Simulation summary

## an intermediate of the gas-phase ligand exchange MoBr4 + Al(CH3)2Cl → MoBr3Cl + Al(CH3)2Br, triplet, with both the old and the new bonds
ωB97X-D3(BJ) results
distance between the Mo and Br atoms whose bond is broken in the reaction: 2.47 Å
Mo-Br MBO (bond broken on reaction): 0.84
distance between the Al and Cl atoms whose bond is broken in the reaction: 2.24 Å
Al-Cl MBO (bond broken on reaction): 0.69
molybdenum–chlorine distance for the bond that the reaction forms: 2.54 Å
Mayer bond order of the new Mo–Cl bond made by the reaction: 0.55

## gaseous MoBr2⁺, quartet, cation of: molybdenum dibromide
ωB97X-D3(BJ) results
distance from central Mo to ligand Br: 2.297 Å
Br–Mo–Br valence angle: 127 deg

## entrance-channel complex of the gas-phase MoO2Br2 + AlCl3 → MoO2BrCl + AlBrCl2 exchange reaction, singlet spin state
ωB97X-D3(BJ) results
distance between the Mo and Br atoms whose bond is broken in the reaction: 2.36 Å
Mo-Br MBO (bond broken on reaction): 1.18
distance between the Al and Cl atoms whose bond is broken in the reaction: 2.17 Å
Al-Cl MBO (bond broken on reaction): 0.85
molybdenum–chlorine distance for the bond that the reaction forms: 2.85 Å
Mayer bond order of the new Mo–Cl bond made by the reaction: 0.38

## reactant complex of the gas-phase reaction MoO2Br2 + SiF(OH)(OSiH3)2 → MoO2(OSiF(OSiH3)2)Br + HBr, singlet; second reactant: a molecular model of a silanol beside a fluoride; surface modeled: silica
ωB97X-D3(BJ) results
distance between the Mo and Br atoms whose bond is broken in the reaction: 2.43 Å
Mo-Br MBO (bond broken on reaction): 0.97
distance between the H and O atoms whose bond is broken in the reaction: 0.96 Å
H-O MBO (bond broken on reaction): 0.91
molybdenum–oxygen distance for the bond that the reaction forms: 2.46 Å
Mayer bond order of the new Mo–O bond made by the reaction: 0.19

## entrance-channel complex of the gas-phase MoBr4 + AlH(CH3)2 → MoHBr3 + Al(CH3)2Br exchange reaction, total spin 1
ωB97X-D3(BJ) results
distance between the Mo and Br atoms whose bond is broken in the reaction: 2.46 Å
Mo-Br MBO (bond broken on reaction): 0.86
distance between the Al and H atoms whose bond is broken in the reaction: 1.58 Å
Al-H MBO (bond broken on reaction): 0.97
molybdenum–hydrogen distance for the bond that the reaction forms: 3.59 Å
Mayer bond order of the new Mo–H bond made by the reaction: 0.00

## gas-phase ligand exchange between MoBr4 and AlH3 to form MoHBr3 and AlH2Br
ωB97X-D3(BJ) results
length of the reacting Mo–Br bond in the first reactant: 2.36 Å
Mayer bond order of the reacting Mo-Br bond in the first reactant: 1.17
Hirshfeld partial charge on the Mo atom of the first reactant: 0.49 e
Al–H bond length (reacting bond, second reactant): 1.59 Å
Mayer's bond order for the reacting aluminum-hydrogen bond in the second-listed reactant: 0.95
charge on the aluminum centre in the second reactant by Hirshfeld partitioning: 0.49 e

## gas-phase ligand exchange between MoO2Br2 and SiH(CH3)3 to form MoH(O)2Br and SiBr(CH3)3
ωB97X-D3(BJ) results
length of the reacting Mo–Br bond in the first reactant: 2.38 Å
Mayer bond order of the reacting Mo-Br bond in the first reactant: 1.03
Hirshfeld partial charge on the Mo atom of the first reactant: 0.83 e
Si–H bond length (reacting bond, second reactant): 1.49 Å
Mayer's bond order for the reacting silicon-hydrogen bond in the second-listed reactant: 0.94
charge on the silicon centre in the second reactant by Hirshfeld partitioning: 0.36 e

## reactant complex of the gas-phase reaction MoO2Br2 + Si(OCH3)(OSiH3)3 → MoO2(OSi(OSiH3)3)Br + CH3Br, singlet; second reactant: a molecular model of a methoxy group; surface modeled: silica
ωB97X-D3(BJ) results
distance between the Mo and Br atoms whose bond is broken in the reaction: 2.42 Å
Mo-Br MBO (bond broken on reaction): 1.03
distance between the C and O atoms whose bond is broken in the reaction: 1.44 Å
C-O MBO (bond broken on reaction): 0.84
molybdenum–oxygen distance for the bond that the reaction forms: 2.42 Å
Mayer bond order of the new Mo–O bond made by the reaction: 0.17